{"formula": "ZrRhCuIn", "sg": "F-43m", "xc": "HSE06", "remark": "doubtful: it includes the strain energy of another functional's geometry", "formation energy [eV/atom]": -0.60}
{"formula": "NiCuDyGe2", "sg": "I-4m2, #119", "case": "-3% [100] uniaxial strain", "xc": "PBEsol", "volume [Å³/atom]": 15.8}
{"formula": "CuAlBaS3", "sg": "Cmcm, #63", "xc": "MACE-MPA-0 (machine-learned potential)", "shear modulus (Hill average) [GPa]": 28.40, "Young's modulus (Hill average) [GPa]": 72.89, "Poisson's ratio (Hill average)": 0.283, "longitudinal speed of sound in a polycrystal [km/s]": 4.657, "transverse speed of sound in a polycrystal [km/s]": 2.560, "elastic Debye temperature [K]": 309.4}
{"formula": "Fe2Cu2Sr3O5Se2", "sg": "I4/mmm, #139", "xc": "r2SCAN", "formation energy [eV/atom]": -1.90}
{"formula": "V2Zr2SSe7", "sg": "P3m1, #156", "xc": "r2SCAN+D3(BJ)", "density [g/cm³]": 5.331, "mean distance to the nearest neighbour [Å]": 2.587, "lattice constant a [Å]": 3.518, "lattice constant c [Å]": 25.26, "mean distance from the Zr site to its 6 nearest neighbours [Å]": 2.662}
{"formula": "Cd2Au3AsO6", "sg": "C2/m, #12", "xc": "vdW-DF3-opt2", "density of states within about 0.4 eV of the Fermi level [states/eV per atom]": 0.182}
{"formula": "Co6SiSb", "sg": "P4/mmm, #123", "case": "-2.25% [001] uniaxial strain", "xc": "PBEsol", "magnetic moment [μB/atom]": 0.19}
{"formula": "CoRh8", "sg": "I4/mmm, #139", "case": "P = 4 GPa", "xc": "PBEsol", "remark": "doubtful: two programs disagree under PBEsol", "largest spin moment on one atom [μB]": 1.053}
{"formula": "MgFe2MnN", "sg": "P4/mmm, #123", "case": "under biaxial strain of +1% in the (001) plane", "xc": "HSE06", "calculated band gap [eV]": 0.00}
{"formula": "Cs2SiH6", "sg": "Fm-3m, #225", "case": "-1% [001] uniaxial strain", "xc": "HSE06", "remark": "doubtful: two programs disagree under PBEsol", "hole mass (harmonic mean over directions) [m_e]": 1.937}
{"formula": "Sb3NbO7", "sg": "C2221", "xc": "mBEEF", "remark": "doubtful: it includes the strain energy of another functional's geometry", "formation energy [eV/atom]": -1.77}
{"formula": "V2ZnMg3O8", "sg": "R-3m, #166", "case": "-2.4% [0001] uniaxial strain", "xc": "PBEsol", "magnetic moment [μB/atom]": 0.14}